crystal & system & functional & remark & result \\
\hline
GaN (P63mc) at a doping level of 2.7×10²¹ cm⁻³ (6.25% substitution of Ga by Ca) & regularly spaced neutral dopants, constrained to the pristine r2SCAN cell, no SO coupling & LAK on r2SCAN geometries & not checked against measurements; the valence band edge is ill-defined & calculated minority-spin in-gap impurity band centroid above the valence band edge 0.30 eV; calculated lower edge of the minority-spin impurity band in the gap relative to the VBM 0.06 eV; calculated energy from the top of the valence band to the top of the minority-spin impurity band within the bandgap 0.47 eV; occupation of the minority-spin impurity band in the band gap 50 %; percentage calcium character of the dopant-induced in-gap band in the minority spin channel 10 %; percentage of the dopant-induced minority-spin band in the gap residing on the atoms next to calcium 70 % \\
V-doped 3C-SiC (F-43m) with 3.12% of the C sites substituted (1.5×10²¹ cm⁻³) & ordered doping, neutral 3m-symmetry centers, lattice parameters constrained to undoped r2SCAN values, excluding spin-orbit coupling & r2SCAN & not checked against measurements; its carriers are neither clearly free nor bound; the valence band edge is ill-defined & calculated minority-spin in-gap impurity band centroid above the valence band edge 0.77 eV; calculated lower edge of the minority-spin impurity band in the gap relative to the VBM 0.57 eV; calculated energy from the top of the valence band to the top of the minority-spin impurity band within the bandgap 0.90 eV; occupation of the minority-spin impurity band in the band gap 100 %; percentage vanadium character of the dopant-induced in-gap band in the minority spin channel 42 %; percentage of the dopant-induced minority-spin band in the gap residing on the atoms next to vanadium 24 % \\
AlSb:O (F-43m, N_O = 5.4×10²⁰ cm⁻³, 3.12% of Sb sites) & periodic neutral dopants, r2SCAN+rVV10 lattice of the undoped material, dopant site symmetry 3m, SOC not included & TASK on r2SCAN geometries & not checked against measurements & calculated minority-spin in-gap impurity band centroid above the valence band edge 1.68 eV; calculated lower edge of the minority-spin impurity band in the gap relative to the VBM 1.30 eV; calculated energy from the top of the valence band to the top of the minority-spin impurity band within the bandgap 1.84 eV; occupation of the minority-spin impurity band in the band gap 0.0 %; percentage oxygen character of the dopant-induced in-gap band in the minority spin channel 8 %; percentage of the dopant-induced minority-spin band in the gap residing on the atoms next to oxygen 24 % \\
diamond:Ga (Fd-3m host, 1.56% Ga occupancy of the C sites, 2.8×10²¹ dopants per cm³) & regularly spaced neutral dopants, constrained to the pristine r2SCAN cell, no SO coupling & HSE06 on r2SCAN geometries & not checked against measurements; its carriers are neither clearly free nor bound; the valence band edge is ill-defined & calculated minority-spin in-gap impurity band centroid above the valence band edge 0.48 eV; calculated lower edge of the minority-spin impurity band in the gap relative to the VBM 0.23 eV; calculated energy from the top of the valence band to the top of the minority-spin impurity band within the bandgap 0.91 eV; occupation of the minority-spin impurity band in the band gap 57 %; percentage gallium character of the dopant-induced in-gap band in the minority spin channel 22 %; percentage of the dopant-induced minority-spin band in the gap residing on the atoms next to gallium 31 % \\
N-doped 2H-MoTe$_2$ (P63/mmc) with 2.08% of Te sites substituted (5.4×10²⁰ cm⁻³) & layered crystal in bulk form, neutral dopant superlattice, r2SCAN+rVV10 cell parameters of the undoped host, SOC excluded & r2SCAN on r2SCAN+rVV10 geometries & not checked against measurements; its carriers are neither clearly free nor bound; the valence band edge is ill-defined & calculated minority-spin in-gap impurity band centroid above the valence band edge 0.26 eV; calculated lower edge of the minority-spin impurity band in the gap relative to the VBM 0.19 eV; calculated energy from the top of the valence band to the top of the minority-spin impurity band within the bandgap 0.33 eV; occupation of the minority-spin impurity band in the band gap 17 %; percentage nitrogen character of the dopant-induced in-gap band in the minority spin channel 8 %; percentage of the dopant-induced minority-spin band in the gap residing on the atoms next to nitrogen 13 % \\
Ge-substituted AlSb (F-43m, Al-site dopant fraction 6.25%, dopant concentration 1.1×10²¹ cm⁻³) & neutral dopants in a periodic supercell, lattice constants fixed at the undoped r2SCAN+rVV10 values, without SOC & HSE06 on r2SCAN geometries & not checked against measurements; its carriers are neither clearly free nor bound & calculated minority-spin in-gap impurity band centroid above the valence band edge 1.46 eV; calculated lower edge of the minority-spin impurity band in the gap relative to the VBM 1.01 eV; calculated energy from the top of the valence band to the top of the minority-spin impurity band within the bandgap 1.58 eV; occupation of the minority-spin impurity band in the band gap 24 %; percentage germanium character of the dopant-induced in-gap band in the minority spin channel 20 %; percentage of the dopant-induced minority-spin band in the gap residing on the atoms next to germanium 45 % \\
Cu-substituted ZnSe (F-43m, Zn-site dopant fraction 6.25%, dopant concentration 1.4×10²¹ cm⁻³) & regularly spaced neutral dopants, constrained to the pristine r2SCAN cell, no SO coupling & LAK on r2SCAN geometries & not checked against measurements; its carriers are neither clearly free nor bound; the valence band edge is ill-defined & calculated minority-spin in-gap impurity band centroid above the valence band edge 0.15 eV; calculated lower edge of the minority-spin impurity band in the gap relative to the VBM -0.03 eV; calculated energy from the top of the valence band to the top of the minority-spin impurity band within the bandgap 0.38 eV; occupation of the minority-spin impurity band in the band gap 55 %; percentage copper character of the dopant-induced in-gap band in the minority spin channel 46 %; percentage of the dopant-induced minority-spin band in the gap residing on the atoms next to copper 28 % \\
SiGe:Cd (F-43m, N_Cd = 7.3×10²⁰ cm⁻³, 3.12% of Ge sites) & ordered alloy phase, periodic dopants in the neutral charge state, undoped r2SCAN lattice vectors, spin-orbit effects omitted & HSE06 on r2SCAN geometries & not checked against measurements; its carriers are neither clearly free nor bound; the valence band edge is ill-defined & calculated minority-spin in-gap impurity band centroid above the valence band edge 0.36 eV; calculated lower edge of the minority-spin impurity band in the gap relative to the VBM 0.18 eV; calculated energy from the top of the valence band to the top of the minority-spin impurity band within the bandgap 0.58 eV; occupation of the minority-spin impurity band in the band gap 0.0 %; percentage cadmium character of the dopant-induced in-gap band in the minority spin channel 15 %; percentage of the dopant-induced minority-spin band in the gap residing on the atoms next to cadmium 25 % \\
Sn-doped 2H-MoTe$_2$ (P63/mmc) with 4.17% of Mo sites substituted (5.4×10²⁰ cm⁻³) & layered crystal in bulk form, neutral dopant superlattice, r2SCAN+rVV10 cell parameters of the undoped host, SOC excluded & TASK on r2SCAN+rVV10 geometries & not checked against measurements; the valence band edge is ill-defined & calculated minority-spin in-gap impurity band centroid above the valence band edge 0.43 eV; calculated lower edge of the minority-spin impurity band in the gap relative to the VBM -0.08 eV; calculated energy from the top of the valence band to the top of the minority-spin impurity band within the bandgap 0.57 eV; occupation of the minority-spin impurity band in the band gap 33 %; percentage tin character of the dopant-induced in-gap band in the minority spin channel 2 %; percentage of the dopant-induced minority-spin band in the gap residing on the atoms next to tin 5 % \\
InAlP$_2$(P-4m2):Si_P 6.25%, 1.4×10²¹ cm⁻³ & ordered alloy phase, periodic dopants in the neutral charge state, undoped r2SCAN lattice vectors, spin-orbit effects omitted & HSE06 on r2SCAN geometries & not checked against measurements; its carriers are neither clearly free nor bound; the valence band edge is ill-defined & calculated minority-spin in-gap impurity band centroid above the valence band edge 0.44 eV; calculated lower edge of the minority-spin impurity band in the gap relative to the VBM 0.33 eV; calculated energy from the top of the valence band to the top of the minority-spin impurity band within the bandgap 0.81 eV; occupation of the minority-spin impurity band in the band gap 0.0 %; percentage silicon character of the dopant-induced in-gap band in the minority spin channel 20 %; percentage of the dopant-induced minority-spin band in the gap residing on the atoms next to silicon 29 % \\